compound; symmetry; system; method; calculated band gap [eV]
Mo1 Re1 S6 Ti1; Cm; ultrathin sheet, 2 layers; HSEsol; 0.0
Ag3 Co1 Cu2 (110) surface; C2/m; 10.3 Å film; r2SCAN+rVV10; 0.0
WC-type HfS; P-6m2; (11-20) surface, 8.4 Å film; HSE06; 0.0
As2 Se4 Sr1; P1; -; DD-r2SCANH; 1.8
O4 Rh1 Ta1; P2/c; -; GW (G0W0@r2SCAN); 1.8
Ba1 Bi2 Sr2; P-3m1; -; r2SCANh; 1.1
Co1 Fe3 Pt4 (110) surface; P4/mmm; 3.8 Å film; r2SCAN; 0.0
Ni4 P2 Sr1 (001) surface; P42/mnm; 5.2 Å film; PBEsol; 0.0
Sr2SiGeH12; R-3m; -; SCAN; 1.6
H2 In1 O5 P1; P-1; -; HSE06; 5.5
Au12ZnCu3; Im-3m; -; SG4; 0.0
MgHg4O5; I4/m; -; r2SCAN; 0.0
As1 Hg1 Sb1 Sr2 (100) surface; Cmc21; 9.2 Å film; PBEsol; 0.9
Cl2 O2 Os1; I4/mmm; ultrathin sheet, 2 layers; r2SCAN+D3(BJ)-ATM; 0.0
Pd3 Se2 (0001) surface; R32; 7.8 Å film; optB88-vdW; 0.0
LaPdBi2; P4/nmm; -; HSE06; 0.0
Ge1 O12 Si3 Zn4; P-1; -; GW (G0W0@r2SCAN); 5.7
Cu2 Mo1 Se4; P-42m; ultrathin sheet, 2 layers; HSEsol; 1.6
Cs2AgRhF6; Fm-3m; (110) surface, 9.3 Å film; HSE12; 3.6
Ba1 Fe2 H6; -; (10-11)-cut slab, about 9 Å thick (on the ordered crystal's own axes), with Cl for the outermost H; HSE06; 0.0
ordered Rb0.2Na0.8I (110) surface; C2/m; 8.8 Å film; HISS+SOC; 4.5
Os1 Sb1 Te1; P21/c; -; AM05; 0.9
Ni2 Pd1 Si4 (10-11) surface; R-3m; 12.6 Å film; HSE06; 0.0
Hg3ZnS4; Cm; -; HISS+SOC; 1.3